Simulation summary

| crystal | symmetry | system | functional | remark | result |
|---|---|---|---|---|---|
| am-SiO2 with a surface OH concentration of 4.1 per nm² | - | O atom (in a molecule with no bond to the surface; bonded to H and C; donating an H bond to O) of intact adsorbed acetic acid, coverage 0.69 per nm² | r2SCAN on r2SCAN+rVV10 geometries | one small patch, and a learned potential made the glass; the surface is metastable, as it has a lower form | net Bader charge of the oxygen atom in the ground state -1.23 e; Bader charge on core-ionised O, counting the hole's positive charge -0.91 e; ΔN_Bader of the adsorbate (core-hole state minus ground state, overestimates charge transfer) 0.10 |
| Ti-alloyed polar Pca2₁ HfO2 with Ti on 12.5% of cation sites | - | (111) film at 0% biaxial strain, one quasi-random Hf28Ti4O64 cell, single domain, axis 1 the long one and 3 along the polarization as counted from fluorite | DFT-LDA | not checked against measurements | elastic constant C44 91 GPa; elastic constant C55 95 GPa; elastic constant C66 139 GPa |
| amorphous In-Ga oxide (In:Ga = 1:2) | - | In atom (bonded to 6 O; 3.86 Å from the defect) at interstitial H (charge -1; as H on metal; nearest metals Ga at 1.5 Å, Ga at 2.2 Å, Ga at 2.8 Å, Ga at 3.1 Å and Ga at 3.7 Å) | r2SCAN meta-GGA | not checked against measurements; a learned potential made the glass; usually not the lowest form at this charge; includes a lasting rearrangement of the glass; without the cell's charged background, about 0.2 eV higher per unit of positive charge; with the core hole its sign may differ | initial-state In 1s binding energy relative to the average for indium in the defect-free film -0.76 eV; initial-state contribution to the In 1s binding energy shift, referenced to the same atom with no defect present -0.19 eV |
| bismuth-doped SiGe (F-43m) with a dopant concentration of 7.3×10²⁰ atoms/cm³ (3.12% of the germanium replaced) | - | ordered alloy, periodic array of neutral dopants, at the undoped r2SCAN lattice, no spin-orbit coupling | TASK on r2SCAN geometries | not checked against measurements | height of the Fermi level above the conduction band bottom 0.210 eV |
| the reaction MoO2(acac)2(g) + 2 SiH4(g) → Mo(s) + 2 Hacac(g) + 2 SiO(g) + 3 H2(g) | - | Hacac: acetylacetone (enol), acac: acetylacetonate | CCSD(T) with measured sublimation enthalpies | - | ΔHr at 298 K 2.15 eV |
| the gas-phase dissociative electron attachment e⁻ + TiF3(NH2) → TiF3⁻ + NH2 | - | - | PBE0-D3(BJ)//ωB97X-D3(BJ) | not checked against measurements | thermochemical threshold Eth(0 K) 2.56 eV |
| hydroxylated m-HfO2(-111) with terminal and bridging OH coverages of 2.3 and 2.3 nm⁻² | - | surface Hf atom (bonded to 6 O, and to F of the adsorbate; 1.5 Å below the adsorbate-free surface's top heavy atom; one of 3 alike) beside the adsorbed product of the step O-H* + WF6 → O-WF5* + HF, coverage 0.76 per nm² | r2SCAN on r2SCAN+rVV10 geometries | the product may have lower forms | net Bader charge of the hafnium atom in the ground state 2.68 e; Bader charge on core-ionised Hf, counting the hole's positive charge 2.85 e; full span of initial-state Hf 4f7/2 XPS shifts within the set of like atoms (highest − lowest) 0.11 eV |
| 4H-SiC | P63mc | interstitial W, net spin 0 μB at charge +2 and 1 μB at charge +1 | HISS | such values missed their lab check | free-to-bound emission linewidth at 0 K (electron capture in charge state +2) 0.32 eV; 0 K emission peak width (FWHM) for capture of a VBM hole by the +1 charge state 0.30 eV |
| the reaction MoBr* + H* → Mo* + HBr* on Mo/N-terminated β-Mo2N(001) | - | - | rev-vdW-DF2 | this method missed its lab check; the program warned about an electronic state; probably too high; no saddle, and the path may rise further | barrier along the proposed path, relative to the separately adsorbed reactants 2.60 eV |
| Al-doped, O-deficient anatase TiO2 (2 Al_Ti + 1 V_O in 8 f.u.) | - | lowest arrangement found, (101) film at +2% biaxial strain, space group P-1 | DFT-LDA | not checked against measurements; for one orientation of the dopants | strain energy with respect to the stress-free structure 19.3 meV per formula unit; average in-plane stress σ_avg (> 0 for tension) 4.9 GPa |
| the reaction TiCp(NH)* → TiCpN* + H* on N/Ti-terminated TiN(100) | - | - | optB88-vdW//rev-vdW-DF2 | this method puts whole depositions too far uphill | energy change of the surface reaction, each species adsorbed on its own 0.93 eV |
| OH-terminated a-InGaZnO4, 6.9 OH/nm² | - | etch step *Ga + *OH + HF(g) → *Ga-F + H2O(g) (HF turning OH into H2O, with its F going to Ga), 1.16 nm² cell | rev-vdW-DF2//r2SCAN+rVV10 | not checked against measurements; one patch of a glass that a learned potential made; the barrier may be largely the molecule's release from another site; the surface is metastable, as it has a lower form | activation energy from the adsorbed state 0.27 eV; apparent activation barrier relative to the separated reactants -0.52 eV; reverse activation energy from the adsorbed products 0.45 eV; overall energy barrier, desorption included (largest energy rise from any state to any later state) 0.61 eV |